First-principles data

Within hybrid DFT (HSE06), Bi_Ti in D019 Ti3In [P63/mmc, hexagonal] (1 in 18) (remark: doubtful: the average over energy may be far from the value at the Fermi level itself, and can even change the other way) is found to have a near-Fermi-level density of states (DOS, window half-width ≈ 0.4 eV) of 0.706 states/eV per atom.

Within optPBE-vdW, As_Ge in hexagonal BaRh3Ge2 [P6/mmm, hexagonal] (1 in 12) is found to have a near-Fermi-level density of states (DOS, window half-width ≈ 0.4 eV) of 0.352 states/eV per atom.

Within DFT (r2SCAN), orthorhombic Pb2CdTe3 [Immm, orthorhombic] is found to have a near-Fermi-level density of states (DOS, window half-width ≈ 0.4 eV) of 0.115 states/eV per atom, a Voigt–Reuss–Hill shear modulus of 21.27 GPa, a VRH Young's modulus of 55.06 GPa, a VRH Poisson's ratio of 0.294, an aggregate compressional wave velocity VP of 3.074 km s⁻¹ and a S-wave velocity of the polycrystalline material of 1.661 km s⁻¹.

monoclinic VSnS4 [P21/c, monoclinic] was studied in vdW-DF-cx, where its near-Fermi-level density of states (DOS, window half-width ≈ 0.4 eV) equals 0.498 states/eV per atom, its degree of spin polarisation around EF equals 25.99 % and its maximum local spin moment equals 1.232 μ_B.

Within r²SCAN+D3(BJ), Se_Te^{×} (site 1 of 4) in trigonal Hf3Zr2Se6Te4 [P3m1, trigonal] (45-atom cell) is found to have a near-Fermi-level density of states (DOS, window half-width ≈ 0.4 eV) of 0.189 states/eV per atom.

Sn_Ga in tetragonal Sr2GaAl7 [P-4m2, tetragonal] (1 in 4) was studied in DFT (r2SCAN), where its near-Fermi-level density of states (DOS, window half-width ≈ 0.4 eV) equals 0.240 states/eV per atom.

A neutral Bi vacancy in Nb3Bi [Pm-3n] (32-atom cell) was studied in DFT (r2SCAN), where its near-Fermi-level density of states (DOS, window half-width ≈ 0.4 eV) equals 0.865 states/eV per atom.

Within HSEsol, Si substituting for Ga in La2Au4GaGe3 [P-4m2] (1 in 4) is found to have a near-Fermi-level density of states (DOS, window half-width ≈ 0.4 eV) of 0.285 states/eV per atom.